r²SCAN run on CuAg₅ [Cmmm] finished: lattice constant a = 4.027 Å, lattice constant b = 12.05 Å, lattice constant c = 4.053 Å, density = 10.18 g/cm³, mean distance to the nearest neighbour = 2.811 Å, shortest distance from Cu to its first shell of neighbours = 2.809 Å
r²SCAN run on MoCr2C [Cmcm], +1.5% uniaxial strain along [100] finished: lattice constant a = 2.974 Å, lattice constant b = 8.495 Å, lattice constant c = 6.669 Å, density = 8.357 g/cm³, mean distance to the nearest neighbour = 2.141 Å, shortest distance from Mo to its first shell of neighbours = 2.297 Å